First-principles data

Crystal	System	Theory	Result
monoclinic (P21/c) HfO2 with La on 3.12% of the cation sites and V on 3.12% of the cation sites	stress-free, one quasi-random Hf30LaVO64 cell	r2SCAN+rVV10	mean Bader charge of La 2.13 e; mean Bader charge of Hf 2.72 e; mean Bader charge of V 2.34 e; mean Bader charge of O -1.35 e
polar orthorhombic (Pca21) HfO2 with La on 12.5% of the cation sites and compensating vacancies on 3.12% of the O sites	clamped to the polar phase's (001) plane at 0% biaxial strain, in its own lowest orientation, one quasi-random Hf28La4O62 cell	r2SCAN+rVV10	mean Bader charge of La 2.15 e; mean Bader charge of Hf 2.72 e; mean Bader charge of O -1.37 e